Computed values

Calculations on In$_{2}$MgSe$_{4}$ (No. 166) with HSEsol yield a computed smallest direct gap of 1.140 eV. With DFT-LDA, we obtain for a (001)-oriented surface of rock-salt InAs (8.6 Å thick) (remark: doubtful: it includes the strain energy of another functional's geometry) a surface energy of 0.54 J/m2. In experiments on InAs (F-43m), the surface energy is 0.43 J/m² (single crystal, (110) face, indentation). With HSE06@PBE, we obtain for a (11$\bar{2}$0)-oriented surface of ordered ZnS$_{0.5}$Se$_{0.5}$ (No. 156) (7.7 Å thick) a computed band gap of 3.57 eV. With DFT (PBEsol), we obtain for a (110)-oriented surface of ordered Sn$_{0.5}$Si$_{0.5}$O$_{2}$ (No. 20) (5.1 Å thick) a computed band gap of 2.67 eV. With PBE+D3(BJ), we obtain for a 2D sheet of ordered W$_{0.5}$Mo$_{0.5}$Te$_{2}$ (No. 8) (2 monolayers) (remark: doubtful) an ionization potential of 4.69 eV. Calculations on a neutral Mg vacancy (site 1 of 3) in Mg2ZnO3 (P-3m1) (48-atom cell) with r2SCAN+D3(BJ) (remark: doubtful: the moment doesn't fit the electron count, so bands are partly filled on this k-mesh) yield a net spin moment of the cell of 1.888 μB and a largest spin moment on one atom of 0.229 μB. With vdW-DF-cx, we obtain for a (11$\bar{2}$0)-oriented surface of PtNi (No. 187) (8.0 Å thick) a magnetic moment of 0.54 μB/atom. With PBE+U, we obtain for a 2D sheet of MnOF (No. 62) (1L nanosheet) a magnetic moment of 1.33 μB/atom. With DFT (PBEsol), we obtain for a (010)-oriented surface of ordered GeSe$_{0.5}$Te$_{0.5}$ (No. 8) (12.1 Å thick) a computed band gap of 0.53 eV. With RPBE, we obtain for an As dopant on a Si site (10-fold site) in NiCoSi$_{4}$ (No. 166) (substitution level 1/16) a density of states within about 0.4 eV of the Fermi level of 0.226 states/eV per atom. Calculations on a neutral Sb vacancy in In3AsSb2 (Cm) (under +2.25% of biaxial strain in the (001) plane, 30-atom cell) with DFT (PBEsol) yield a mean outward shift of the defect site's first shell of neighbours of -0.269 Å and a largest shift of a host atom of 0.714 Å. Calculations on a (010)-oriented surface of MgGeAs$_{2}$ (No. 33) (8.4 Å thick) with HSE06@PBE yield an ionization potential of 5.61 eV.